First-principles data

PBEsol predicts that WV3S6Te2 [P3m1] has a D(E) averaged from about 0.4 eV below to about 0.4 eV above EF of 0.407 states/eV per atom, a spin polarisation in the vicinity of the Fermi level of -33.36 % and a maximum spin magnetic moment on a single atom of 1.001 μ_B.